Simulation summary

According to hybrid DFT (HSE06), the (V_Si–Bi_Si) defect complex in Si (charge 0, spin 1/2, about Cs symmetry, nucleus: Si with 3 Si at 2.34 to 2.35 Å and 1 Bi at 2.71 Å, 4.57 Å from the atom with the most spin) (remark: the ground state is unsure; may be spin-contaminated; rough, as it's sensitive to the k-mesh; the isotropic part lacks core polarization) has a ²⁹Si principal hyperfine coupling constant (smallest in magnitude) of 27.2 MHz, a ²⁹Si principal hyperfine coupling constant (intermediate in magnitude) of 27.5 MHz and a largest-magnitude principal value of the ²⁹Si hyperfine tensor of 56.9 MHz.
According to r2SCAN on HSE06 geometries, Y on Al's site next to Y on Al's site in alpha-Al2O3 in R-3c (charge -1, spin 1/2, about C1 symmetry, nucleus: Y with 7 O at 2.08 to 3.05 Å, part of the defect and with the most spin) has a net unpaired spin inside the atomic Voronoi polyhedron of 0.292 electrons.
At the DFT-PBEsol level, randomly distributed Ga_Si substitutional defects in NiSi in Pnma, No. 62 (3.1 per 100 lattice sites, or 6% of the Si sites) shows a density ρ of 6.25 g/cc and a ΔV/V_0 vs. the defect-free crystal with equal site count (uncertainty ≥ 0.5 percentage points) of 0.3 %.
According to r2SCAN molecular dynamics, the recoil ejection of Ru from the surface of pristine Ru(0001) after an uptake of 5.3 O atoms nm⁻² (kick along the outward normal to the Ru atom, which has 9 Ru-Ru and 2 Ru-O bonds to the surface and lies 1.21 Å below the highest atom, 0.76 nm² cell at 0 K, one trajectory after a recoil of 11.19 eV) has a local magnetic moment in the atomic spheres of the Ru at 13.1 fs of 0.00 μ_B, a local magnetic moment in the atomic spheres of the Ru at 24.27 fs of 2.01 μ_B, a local magnetic moment in the atomic spheres of the Ru at 38.78 fs of 2.82 μ_B, a local magnetic moment in the atomic spheres of the Ru at 51.82 fs of 2.97 μ_B, a local magnetic moment in the atomic spheres of the Ru at 69.2 fs of 2.86 μ_B and a local magnetic moment in the atomic spheres of the Ru at 87.2 fs of 2.85 μ_B.
According to DFT (r2SCAN), an O atom (bonded to 1 Ga and 2 Zn; 2.80 Å from the defect) at an O vacancy with one H 2.2 Å away (charge -1; as H on metal; the missing O was bonded to 2 Ga and 1 Zn; the metals nearest to the vacant site are Ga at 1.6 Å, Zn at 1.7 Å, Ga at 2.7 Å, Zn at 3.1 Å and Zn at 3.2 Å) in amorphous InGaZnO_x (In/Ga/Zn molar ratio 1/1/2) (remark: not checked against measurements; a learned potential made the glass; metals trap two of the electrons, and in HSE06 such forms are almost never as stable as charge +1; includes a lasting rearrangement of the glass; without the cell's charged background, about 0.2 eV higher per unit of positive charge; with the core hole its sign may differ) has an O 1s binding energy shift in the initial-state approximation, relative to the O mean in the pristine film of -0.25 eV and an initial-state O 1s core-level binding energy shift relative to the same atom in the defect-free structure of -0.10 eV.
According to RPBE, diffusion of the Ni self-interstitial along the coincidence interface of NiAl(110) with O-terminated α-quartz SiO2(0001) (matched at 15:8 surface cells, rotated by 30°, SiO2 strained by 2.9% and 0.8%) (remark: the same calculation in r2SCAN missed its lab check; an idealized interface; metastable, as the host can rebuild around the defect) has a migration barrier along [001] of 1.81 eV, a migration barrier along [11̄0] of 1.99 eV, a minimum migration barrier over directions, relative to the bulk value of 1.63 eV and a migration barrier in the easiest direction minus the bulk's, plus the segregation energy of -1.81 eV.
According to hybrid DFT (HSE06), Li_Al in AlN (charge +1, spin 3/2, about C3v symmetry, nucleus: Al with 4 N at 1.87 to 1.92 Å, 1.92 Å from the atom with the most spin, mean of 3 alike) has a ²⁷Al nuclear quadrupole coupling constant (NQCC) of 6.63 MHz, a η of 0.11, a net unpaired spin inside the atomic Voronoi polyhedron of 0.001 electrons, a spin-up minus spin-down s occupation in the atom's PAW sphere of -0.003 electrons, a N_p↑ − N_p↓ in the atom's PAW sphere of -0.003 electrons and a N_d↑ − N_d↓ in the atom's PAW sphere of 0.005 electrons.
According to r2SCAN+rVV10, the band of the O-H stretch of OH bonded to Si (the lower in wavenumber of 2 such; one mode per cell) at the reacting site after the step O-SiMe3* + Al2Me6 → O-Al2Me5* + SiMe4 (earlier: SiMe3(NMe2) binds at O-H and loses NMe2 as HNMe2) on α-cristobalite SiO₂(101) surface with 4.9 single silanol groups per nm² (1.6 nm² cell) (remark: the product may have lower forms) has a mean internuclear distance r of the bonds taking part in the stretch of 0.963 angstrom and a Cartesian IFC between the bonded atoms in the bond direction of 49.3 eV/Å².
At the r2SCAN with a full core hole level, an O atom (neighbours In at 2.09 Å (which has 5 O), In at 2.15 Å (7 O), Zn at 2.17 Å (5 O), In at 2.18 Å (5 O)) in amorphous InGaZnO_x (In/Ga/Zn molar ratio 3/1/2) (defect-free, quenched sample 7, 1 eV broadening, energy scale calibrated to ZnO's measured peak) (remark: not checked against measurements; a learned potential made the glass) shows an O K-edge XAS peak cross-section (1st of 2 peaks) of 1.26 Mb and an absolute height of the 2nd of 2 peaks in the oxygen K-edge absorption spectrum of 0.83 Mb.
At the ωB97M-V//ωB97X-D3(BJ) level, the gas-phase oxidative addition Ir(Me-amd)(CO)2 + CH3CH2I → Ir(Me-amd)(C2H5)I(CO)2 (Me-amd: N,N'-dimethylacetamidinate) (remark: this method missed its lab check on activation energies; backside and radical paths weren't searched) shows a singlet TS enthalpy relative to isolated reactants (T = 298 K) of 163.0 kJ mol⁻¹.
According to r2SCAN-D4/SMD//B3LYP-D4, the reaction Si(OH)₃-OGa(OH)₂(H₂O) + HF (aqueous Si–O cleavage, Ga silicate cluster model) (3 further explicit waters, etchant at 1 mol/L, associative path) (remark: this method missed its lab check; includes the metal's uptake of water; the metal may hold too few waters; forms with a further bridge, which can be much lower, were left out) has a G_rel of the product complex (25 °C, reference: infinitely separated reactants) of -23.5 kJ mol⁻¹.
At the PBE0-D3(BJ)/SMD//B3LYP-D4 level, aqueous Y-O scission with F⁻ as the etching species (YF₂(H₂O)-OY(OH)₂(H₂O) cluster for Y₂O₃) (3 further explicit waters, etchant at 1 mol/L, a path on which the metal first binds the new group) (remark: this method missed its lab check; the change with temperature is unreliable; the metal has fewer neighbors than in many solids, so may react far more easily than its film; the metal may hold too few waters; ωB97M-V's barriers on metals are below measured ones; forms with a further bridge, which can be much lower, were left out) shows a log₁₀(k_TST/s⁻¹) per bond (80 °C, [etchant] = 1 M) of 7.6.
According to harmonic transition-state theory on optB88-vdW//rev-vdW-DF2, dissociation of adsorbed WOCl₄ into WCl₄* and O* on Si-terminated WSi₂(112) (tetragonal phase) bearing 4.8 CH₃ per nm² (1.24 nm² cell) (remark: the same calculation in rev-vdW-DF2 missed its lab check on clean surfaces' barriers; includes a transfer of charge that depends on the cell, and is probably overstated; may be too fast, as any rise to the separated fragments isn't counted) has a log10(k_1/s⁻¹), forward step, T = 200 °C of -2.5, a log10(k_1/s⁻¹), forward step, T = 300 °C of -0.1 and a log10(k_1/s⁻¹), forward step, T = 400 °C of 1.7.
According to PW6B95-D3(BJ)//ωB97X-D3(BJ), an intermediate of the gas-phase reaction WF6 + Si(NH2)(OSiH3)3 → W(NH2)F5 + SiF(OSiH3)3 (singlet, with both the old and the new bonds; second reactant: a molecular model of an amino group on oxide; surface modeled: silicon oxynitride) (remark: not checked against measurements) has a relative enthalpy at 298 K (vs. separated reactants) of 22.0 kJ mol⁻¹.
According to r2SCAN+rVV10, a Si atom (bonded to 3 H and N; Si-N 1.75 Å; one of 2 alike) of intact adsorbed trisilylamine on surface-fluorinated (1̄11)-oriented monoclinic HfO₂ (fluorine areal density 18.3 nm⁻²) (coverage 0.76 per nm²) (remark: the surface is metastable, as it has a lower form; a bond of the surface opens) has a smallest bonded Si–H distance of 1.48 angstrom, a length of the longest silicon–hydrogen bond of 1.49 angstrom and a z coordinate relative to the highest non-hydrogen atom of the slab without adsorbate of 2.4 angstrom.
At the HISS level, a Si vacancy near the relaxed Si₀.₂₅Ge₀.₇₅(001)/SiO₂ interface (8.0 Å into the Si0.25Ge0.75 from interface 1, at a site bonded to 3 Ge + 1 Si) (remark: one site in one model; includes a wider rearrangement of the stack; the carrier is trapped on other atoms nearby; not converged with the cell's size; the same calculation in HSE06 missed its lab check) shows an effective correlation energy U for defect charge q = 0 of 0.28 eV.
At the r2SCAN+rVV10 level, an O atom (in C7H12HfNO; bonded to H and Hf, and to La of the surface; accepting an H bond from O) of the adsorbed product of the step O-Hf(C5H5)(NMe2)2* + H2O → O-Hf(C5H5)(NMe2)(OH)* + HNMe2 (earlier: HfCp(NMe2)3 binds at O-H and loses NMe2 as HNMe2) on hydroxylated hexagonal La2O3(0001), with 10.0 OH per nm² (coverage 0.83 per nm²) (remark: one of several forms of this termination; the surface is metastable, as it has a lower form; the product may have lower forms) shows an oxygen–hydrogen bond length of 0.96 angstrom, an oxygen–hafnium bond length of 2.12 angstrom, an oxygen–lanthanum bond distance to the surface of 2.73 angstrom, a r(H···A) as hydrogen-bond acceptor from O–H of 1.99 angstrom and a z coordinate relative to the highest non-hydrogen atom of the slab without adsorbate of 0.8 angstrom.
At the DFT (r2SCAN) level, a Zn atom (bonded to 4 O; 3.72 Å from the defect) at an O vacancy (charge 0; the missing O was bonded to 1 Ga and 2 Zn; nearest metals Zn at 1.6 Å, Zn at 1.6 Å, Ga at 2.4 Å, Zn at 2.7 Å and Zn at 2.8 Å) in amorphous gallium zinc oxide with an atomic Ga:Zn ratio of 1:5 (remark: not checked against measurements; a learned potential made the glass; with the core hole its sign may differ) shows a Zn 1s binding energy shift in the initial-state approximation, relative to the Zn mean in the pristine film of -0.04 eV and an initial-state Zn 1s core-level binding energy shift relative to the same atom in the defect-free structure of -0.07 eV.
According to r2SCAN+rVV10, Ni_As in monoclinic As₂Te₃ (on the 4i site with 6 Te neighbours at a mean 2.88 Å) has a net atomic charge of Ni from Bader analysis, defect charge state +1 of 0.19 e and a net atomic charge of Ni from Bader analysis, defect charge state 0 of 0.25 e.
According to rev-vdW-DF2, an ordered monolayer of the alcohol C10H5F17O (R-OH → RO* + H*, R = 1H,1H,2H,2H-perfluorodecyl, H* on a surface anion) on bare tetragonal SrTiO3(001), TiO2-ended (1.65 molecules per nm², 1 per cell) (remark: this kind of calculation missed its lab check) has a monolayer thickness (top atom of the uncoated surface to top atom of the molecules, excluding H) of 8.3 angstrom.
At the DFT (r2SCAN) level, a Ga atom (bonded to 4 O; 3.47 Å from the defect) at an O vacancy holding one H (charge -1; as H on metal; the missing O was bonded to 1 In and 2 Ga; nearest metals Ga at 1.7 Å, Ga at 2.1 Å, Ga at 2.5 Å, In at 3.2 Å and In at 3.4 Å) in amorphous In-Ga-Zn oxide (In:Ga:Zn = 1:2:1) (remark: not checked against measurements; a learned potential made the glass; metals trap two of the electrons, and in HSE06 such forms are almost never as stable as charge +1; includes a lasting rearrangement of the glass; without the cell's charged background, about 0.2 eV higher per unit of positive charge; with the core hole its sign may differ) shows a Ga 1s binding energy shift in the initial-state approximation, relative to the Ga mean in the pristine film of 0.34 eV and an initial-state Ga 1s core-level binding energy shift relative to the same atom in the defect-free structure of 0.18 eV.
According to r2SCAN+rVV10, sphalerite-structure AlN:Nd (4.17 at.% of cations) (stress-free, one quasi-random Al46Nd2N48 cell) (remark: not checked against measurements) has a ΔE relative to wurtzite of 53.7 meV per formula unit.
According to HSE06 on r2SCAN geometries, an In atom (bonded to 6 O; 3.48 Å from the defect) at an O vacancy (charge +2; the missing O was bonded to 2 In and 1 Ga; nearest metals In at 2.0 Å, In at 2.3 Å, Ga at 2.5 Å, In at 3.1 Å and In at 3.4 Å) in amorphous In-Ga-Zn oxide (In:Ga:Zn = 2:1:1) (remark: such values missed their lab check, which had only other elements; a learned potential made the glass; includes a lasting rearrangement of the glass) has an indium-115 quadrupolar coupling C_Q of 100 MHz.
According to RPBE//r2SCAN+rVV10, the reaction Sr(C2H5)2* → Sr vacancy + Sr(C2H5)2(g) at a top Sr atom (originally bonded to 7 F) on (111) SrF₂ (1.29 nm² cell) (remark: not checked against measurements) has a desorption energy of the etching product of 3.68 eV.
At the DFT (r2SCAN) level, P6_3mc ZnO with a substitutional Pb_Zn concentration of 5.9×10²⁰ cm⁻³ (1.39% of Zn sites) (periodic array of neutral dopants, at the undoped r2SCAN lattice, no spin-orbit coupling) (remark: not checked against measurements) shows a calculated mean energy of the in-gap dopant band (VBM = 0) of 0.55 eV, a calculated minimum energy E_min of the impurity-derived gap states (vs. VBM) of 0.37 eV, a calculated in-gap impurity band maximum above the valence band edge of 0.58 eV, an occupancy of the in-gap impurity band of 100 %, a fraction of the in-gap impurity band localized on Pb of 22 % and a fraction of the in-gap impurity band localized on the nearest neighbors of Pb of 55 %.
According to DFT (r2SCAN), Ga_Ta in TaSi₂ in P6₂22, No. 180 (remark: not checked against measurements) has a Ga impurity formation energy, referenced to bulk Ga and bulk Ta of 4.48 eV.
At the LAK on r2SCAN geometries level, an In atom (neighbours O at 2.12, 2.15, 2.17, 2.21 and 2.38 Å; H at 2.08 Å; nearest metal Ga at 2.92 Å; 2.08 Å from the defect) at an O vacancy with one H 3.3 Å away (charge 0; as H on metal; the missing O was bonded to 2 In, 1 Ga and 1 Zn; the metals nearest to the vacant site are In at 1.9 Å, In at 2.0 Å, In at 2.6 Å, In at 2.8 Å and Ga at 3.4 Å) in amorphous In-Ga-Zn oxide (In:Ga:Zn = 2:3:1) (remark: not checked against measurements; a learned potential made the glass; the isotropic part lacks core polarization; this form is never the stable one in HSE06) shows an isotropic hyperfine parameter a for In-115 of 27.5 MHz, a smallest-magnitude eigenvalue of the In-115 hyperfine matrix of 26.7 MHz, a principal value of A(¹¹⁵In) with the second-largest magnitude of 26.9 MHz and a largest-magnitude principal value of the ¹¹⁵In hyperfine tensor of 28.9 MHz.
At the DFT (r2SCAN) level, Zr on In's site in InAl3As4 in P-43m (an ordered alloy) shows an unpaired-electron count n_unp at a net charge of +1 of 0.0 and an unpaired-electron count n_unp at a net charge of 0 of 1.
At the optB88-vdW//rev-vdW-DF2 level, the reaction Rh(chd)* → Rh(cyclo[CH2CHCHCHCHCH])* + H* on Rh(100) (chd: 1,3-cyclohexadiene) (remark: the same calculation in rev-vdW-DF2 missed its lab check) shows an activation energy from the adsorbed reactant of 0.83 eV.
According to PW6B95-D3(BJ)//ωB97X-D3(BJ), the reactant complex of the gas-phase abstraction Ir(cod)Cp + OH → Ir(cyclo[CH2CH2CHCHCH2CHCHCH])Cp + H2O (doublet; cod: 1,5-cyclooctadiene) (remark: not checked against measurements) has a relative enthalpy at 298 K (vs. separated reactants) of -56.9 kJ mol⁻¹.
According to DFT (r2SCAN), interstitial magnesium diffusion in Mo₂C in Pbcn, No. 60 (axes a < c < b) has a QTAIM (Bader) net atomic charge of Mg at the saddle point of 1.54 e, a Mg magnetic moment at the saddle point of 0 μ_B, a defect relaxation volume in the saddle-point configuration of 15.7 Å³, a shortest Mg–C separation in the transition-state geometry of 2.21 angstrom and a shortest Mg–Mo separation in the transition-state geometry of 2.34 angstrom.
At the RPBE//rev-vdW-DF2 level, dissociation of adsorbed CH₃CH(CH₃)NH₂ into CH₃CH(CH₃)NH* and H* on Al-terminated NiAl(100) (remark: not checked against measurements) shows a ΔE of reaction with adsorbates at infinite separation of -0.80 eV.